Ca₂NH (101̄0) surface (P3̄m1), 9.0 Å thick layer | DFT-PBEsol | minimum distance between any two atoms 2.263 Å
anatase IrO2 (I41/amd), (001) surface, 4.8 Å film | DFT-PBEsol | average nearest-neighbor distance 1.958 Å | geometric slab thickness excluding atomic radii 2.884 Å | minimum distance between any two atoms 1.954 Å
In2NP (P3m1), (11-20) surface, 3.9 Å film | DFT-HSE06 | computed direct band gap 2.536 eV
ordered Hf₀.₂₅Zr₀.₇₅O₂ (Pmm2), neutral Zr vacancy defect (site 2 of 2), supercell of 24 atoms | HSE06@PBE | computed maximum bandgap in the neighbourhood of the Fermi energy 5.207 eV | computed energy gap between occupied and unoccupied states 5.207 eV
ordered Na₀.₇₅Li₀.₂₅Cl (P4̄3m) | HSE06@PBE | computed electronic band gap 6.27 eV
ScCu₃In₂O₆ (C2/m) | DFT-PBEsol (remark: doubtful) | direction-averaged hole mass mh (harmonic mean) 2.737 m_e
MgHfRe₂Fe₂ (Pm) | DFT-PBEsol | average bond length from Mg to its 16 closest atoms 2.961 Å
rock-salt ScN (Fm-3m), (110) surface, 6.3 Å film | DFT (LDA) | CBM depth below vacuum 2.96 eV
TiSiC2 (P3m1), (11-20) surface, 6.5 Å film | DFT-r2SCAN (remark: doubtful: it includes the strain energy of another functional's geometry) | surface energy σ 2.06 J/m²
ZrC (112̄0) surface (R3m), 9.9 Å thick layer | DFT-PBE | average nearest-neighbor distance 2.199 Å | geometric slab thickness excluding atomic radii 8.382 Å | minimum distance between any two atoms 2.096 Å
MgCd₂SeTe₂ (P3m1) | DFT-r2SCAN | V/N 32.2 Å3/atom
ordered Ge₀.₄Si₀.₆ (001) surface (C2/m), 10.7 Å layer with hydrogen surface passivation | DFT (LDA) | CBM depth below vacuum 3.83 eV
Ga5AlSbAs5 (P2) | MACE-MPA-0+D3(BJ) (machine-learned potential) | V/N 23.7 Å3/atom
Sb₃GaSe₄Te₂ (Cm), freestanding sheet, thickness 1 layer | DFT (LDA) | computed electronic band gap 0.24 eV
BeSiP₂ (112̄0) surface (R3m), 9.0 Å thick layer | r2SCAN+D3(BJ) | computed electronic band gap 0.24 eV
ordered GeTe₀.₂₅Se₀.₇₅, freestanding sheet | revPBE (remark: doubtful: it includes the strain energy of another functional's geometry) | formation energy from the elements -0.16 eV atom⁻¹
ordered Cd₀.₅Zn₀.₅Se₀.₅Te₀.₅ (112̄0) surface (R3m), 4.3 Å thick layer | DFT-PBEsol | CBM depth below vacuum 3.47 eV
YTh₃ (111) surface (Pm3̄m), 11.5 Å thick layer | DFT-r2SCAN | vacuum work function 3.62 eV
K₂PdCl₆ (111) surface (Fm3̄m), 23.0 Å thick layer | DFT-r2SCAN | CBM depth below vacuum 5.76 eV
TaWS₄ (Cm), freestanding sheet, 2-layer | MS2 | near-Fermi-level density of states (DOS, window half-width ≈ 0.2 eV) 0.294 states/eV per atom
PdSe (P-3m1), neutral Se-on-Pd antisite, 36-atom cell, Se-rich | PET-MAD-S 1.6 (machine-learned potential) | energy of formation 1.12 eV
PdNiSi₂ (001) surface (P2₁/m), 17.8 Å thick layer | DFT-r2SCAN | surface energy σ 1.80 J/m²
AgCd₂AlTe₄ (Pmm2), neutral Al self-interstitial, supercell of 32 atoms | DFT-r2SCAN | maximum atomic displacement in the host lattice 0.656 Å
TiMoC (P3m1), substitutional O impurity at the C site, x_O = 11.1% | DFT-PBEsol | lattice parameter a 2.992 Å | c 4.753 Å | average of the 6 shortest interatomic distances from the doping site 2.132 Å | change in average atomic volume -0.183 %